Q: What does transition-state theory on r²SCAN+rVV10 give for the reaction [C5H4N]* + Ru(dmbd)(CO)3 → [C5H4N]Ru(dmbd)(CO)2* + CO (Ru(dmbd)(CO)3 = tricarbonyl(2,3-dimethylbutadiene)ruthenium) at a full inhibitor layer of pyridine (bound by pyridine → C5H4N* + ½ H2; 4.5 per nm²), less one molecule per cell, on pristine TiN(100) (1.78 nm² periodic slab, gas held at 10 Pa) (remark: not checked against measurements; from a constrained structure, not a true saddle; its electronic state is in doubt; the final products' energy is unknown; with estimated vibrations)?
A: The log10 of the net rate per site in s⁻¹, ignoring competing reactions (150 °C) is -45.4, the log10 of the net rate per site in s⁻¹, ignoring competing reactions (250 °C) is -37.3 and the log10 of the net rate per site in s⁻¹, ignoring competing reactions (350 °C) is -31.7.

Q: What does transition-state theory on r²SCAN+rVV10 give for one HF molecule in amorphous hydrogenated carbon (a-C:H) containing 36 at.% hydrogen (C₉₆H₅₄ model) (remark: not checked against measurements; the glass is a bond-switching model; may hold only below about 10^2 Pa; uncertain by an order of magnitude or more; a real film may be far more permeable)?
A: The log10 of the permeability in mol/(m s Pa) (dilute gas, 25 °C, median over 5 cells) is -26.3.

Task: estimate the PBEsol result for Sr-doped monoclinic HfO₂ (P21/c) with Sr on 3.12% of cation sites and charge-compensating vacancies on 1.56% of O sites (in-plane lattice fixed to the polar phase's (001) plane at +2% biaxial strain, most stable orientation of this phase, one Hf₃₁SrO₆₃ special quasirandom structure) (remark: not checked against measurements).
Answer: shortest edge of the pseudocubic cell 5.123 Å, middle edge of the pseudocubic cell 5.131 Å and longest edge of the pseudocubic cell 5.345 Å

Q: What does PBEsol ΔSCF on r²SCAN+rVV10 geometries give for a surface O atom (bonded to 3 Al; accepting an H bond from O; 2.9 Å below the adsorbate-free surface's top heavy atom) beside intact adsorbed BCl3 on amorphous Al₂O₃ bearing 7.2 OH groups per square nanometer (adsorbate coverage of 0.90 per nm²) (remark: its lab check passed, but had no case like this; one small patch, and a learned potential made the glass; the surface is metastable, as it has a lower form; a bond of the surface opens)?
A: The core-level O 1s binding energy (from the vacuum level of the adsorbate-free surface, calibrated to one measured line) is 535.96 eV and the core-level O 1s binding-energy shift (relative to the substrate's own line) is -0.08 eV.

Task: estimate the PBEsol result for the band of the bend of CH bonded to two C and Ru (the 2nd highest in wavenumber of 5 such; one mode per cell) at the reacting site after the step O-H* + RuCp2 → O-Ru(C5H5)* + CpH on alpha-cristobalite SiO₂ (101) surface carrying 4.9 × 10¹⁴ single silanols/cm² (supercell cross-section 1.6 nm²) (remark: such values missed their lab check in r2SCAN+rVV10; the product may have lower forms).
Answer: harmonic wavenumber 1212 cm-1

Q: What does r²SCAN + T-matrix and Boltzmann transport give for V_N in zinc-blende boron nitride (q = +3, n_def = 1 × 10²⁰ cm⁻³, no scattering by free carriers) (remark: this method missed its lab check on dopants that give free carriers; the defect's scattering is probably a little low; a lower structure may have been missed; this charge state may not be the stable one)?
A: The lattice thermal conductivity at 300 K (free paths limited by boundaries to 20 nm) is 48.6 W/(m K), the lattice thermal conductivity at 300 K (free paths limited by boundaries to 100 nm) is 107 W/(m K) and the lattice thermal conductivity at 300 K (free paths limited by boundaries to 1000 nm) is 197 W/(m K).

Task: estimate the RPBE + Boltzmann transport with electron-phonon scattering result for L12 LiAu₃ (remark: the same calculation in r2SCAN missed its lab check; may not be converged).
Answer: phonon-limited resistivity at 295 K 8.57 μΩ cm and electron mean free path at 295 K, as ρλ over the phonon-limited resistivity 13.9 nm

Task: estimate the HSE06 on r²SCAN geometries result for an O atom (bonded to 3 In and 1 Zn; 3.22 Å from the defect) at interstitial H (charge +1; as a hydroxyl; nearest metals Zn at 2.3 Å, In at 2.6 Å, In at 2.7 Å, In at 2.8 Å and In at 2.9 Å) in amorphous In-Ga-Zn oxide (In:Ga:Zn = 5:1:3) (remark: such values missed their lab check; a learned potential made the glass).
Answer: quadrupole coupling C_Q of ¹⁷O 3.35 MHz

Task: estimate the r²SCAN with HSE06 band edges result for Mo on In's site in wurtzite InN (P63mc) (remark: a further charge may be stable; this method missed its lab check).
Answer: highest stable charge 3 e and lowest stable charge 0.00 e

Task: estimate the HSE06 on r²SCAN geometries result for an O atom (bonded to 2 In and 2 Zn; 3.56 Å from the defect) at interstitial H (charge -1; as a hydroxyl; nearest metals In at 2.7 Å, In at 2.8 Å, In at 2.8 Å, Ga at 2.8 Å and Ga at 2.9 Å) in InGaZnO₄ in a low-density amorphous state at 4.75 g/cm³ (remark: such values missed their lab check; a learned potential made the glass; it may ionize in a larger cell; metals trap two of the electrons, and in HSE06 such forms are almost never as stable as charge +1; includes a lasting rearrangement of the glass).
Answer: quadrupole coupling C_Q of ¹⁷O -3.16 MHz

Task: estimate the PBEsol result for randomly placed Si vacancies in CaSi2 (R-3m) (6.1 per 100 lattice sites, or 9% of the Si sites).
Answer: typical distance from Ca to the nearest Ca 3.78 Å, typical distance from Ca to the nearest Si 2.95 Å and typical distance from Si to the nearest Si 2.37 Å

Q: What does harmonic transition-state theory on RPBE//rev-vdW-DF2 give for the cleavage of adsorbed SiClN(C(CH₃)(NCH₃))(CH₃) into surface-bound N,N'-dimethylacetamidinate and SiCl on the silicon-terminated (011) face of MnP-type RhSi (axes chosen so that b < a < c) (Me-amd: N,N'-dimethylacetamidinate) (remark: a lower minimum than the products' lies just after the saddle)?
A: The log10 of the backward rate constant in s⁻¹ (300 °C, per site at unit coverages) is 7.1.

Task: estimate the optB88-vdW//rev-vdW-DF2 result for atomic Rh adsorbed on Al/Rh-terminated RhAl(110) (remark: the same calculation in rev-vdW-DF2 missed its lab check).
Answer: formation energy (against Rh(s)) 0.93 eV

Task: estimate the HSE06 result for a Nᵢ-Sn_Si pair in diamond cubic silicon (No. 227) (charge 0, spin 1/2, about Cs symmetry, nucleus: Si with 4 Si at 2.29 to 2.36 Å, 2.29 Å from the atom with the most spin, mean of 2 alike) (remark: sensitive to the k-mesh; the isotropic part lacks core polarization).
Answer: isotropic ²⁹Si hyperfine coupling a -14.1 MHz and axial ²⁹Si hyperfine coupling b (A∥ = a + 2b) -1.35 MHz

Q: What does ωB97M(2) with measured sublimation enthalpies and rev-vdW-DF2's formation energy of the solid give for the reaction Co(tmeda)Cl2(g) + SiCl4(g) + 3 H2(g) → CoSi(s) + tmeda(g) + 6 HCl(g) (tmeda: tetramethylethylenediamine) (remark: the same calculation in ωB97M-V missed its lab check)?
A: The reaction enthalpy at 298 K is 3.30 eV.

Task: estimate the r2SCAN result for wurtzite GaN alloyed with Ca and Sn at 12.5% and 12.5% of the cation sites, respectively (fully relaxed, single Ga₃₆Ca₆Sn₆N₄₈ SQS, single domain) (remark: not checked against measurements).
Answer: elastic constant C11 277 GPa, elastic constant C12 120 GPa, elastic constant C13 97 GPa, elastic constant C33 278 GPa and elastic constant C44 75 GPa